First-principles data

NiAs-type TiSe (P63/mmc), +2% biaxial strain in the (11-20) plane, other dimensions held | HISS (remark: doubtful: the reference from which the result counts may be unsound) | strain energy: 10.46 meV per atom
AlCuPt (Ama2) | GAM (remark: doubtful: it relaxed to a cell whose proportions differ from the given one's by over 8%) | electronic DOS in a window of about ±0.2 eV centered on the Fermi energy: 0.365 states/eV per atom
LuScIn4S8 (C2/m), -3% biaxial strain in the (010) plane | HISS | electronic DOS in a window of about ±0.4 eV centered on the Fermi energy: 0.322 states/eV per atom | strain energy: 10.07 meV per atom | ⟨σ∥⟩ (tension positive): -2.109 GPa
Tl2NaKBr4 (P2/m) | mBEEF | mh* (harmonic average over directions): 0.995 m_e
LaKFr2I6 (Fm-3m) | DFT (PBEsol) | volume: 52.1 Å³ per atom
Zn2MgSSe2 (I-4m2) | PBEsol+D3 | electron effective mass m*: 0.15 m_e
Al3Zr2Ge (Pmm2) | MACE-MPA-0 (machine-learned potential) | volume: 17.8 Å³ per atom
AgRbH3 (I4/mmm), on the lattice of KAgH3 | PET-OMat-S (machine-learned potential) (remark: without LO-TO splitting) | highest Γ-point phonon frequency: 1491 cm^-1
Tl2CaI4 (C2/m) | DFT (PBEsol) (remark: doubtful: the cell's symmetry or starting geometry may have kept it from a lower structure) | volume: 40.4 Å³ per atom
wurtzite-derived BeSiN2, +1.6% biaxial strain in the (001) plane | DFT (PBEsol) | lowest Γ-point phonon frequency excluding acoustic modes (imaginary reported as negative): 288.6 cm^-1 | ⟨ε∞⟩: 4.619 | n_avg (long-wavelength limit, mean over directions): 2.149
ordered AgCl0.75Br0.25 (I-42m), +0.75% uniaxial strain along [001] | MACE-MPA-0 (machine-learned potential) | strain energy: 0.017 meV per atom | uniaxial stress σ (positive in tension): 0.025 GPa
In2Pd3Ni (P-3m1), on the lattice of NiCu3In2 | r2SCAN meta-GGA | electronic DOS in a window of about ±0.2 eV centered on the Fermi energy: 0.346 states/eV per atom
BaCaSe2 (P63/mmc) | DFT (PBEsol) | volume: 29.6 Å³ per atom
Ta3NaK2O9 (P-3m1) | DFT (PBEsol) | electron effective mass m*: 0.39 m_e
Pt4W (I4/m) | PET-OMat-S (machine-learned potential) | volume: 15.5 Å³ per atom
B5P2AsBiSb (P1) | GLLB-SC | calculated bandgap: 1.49 eV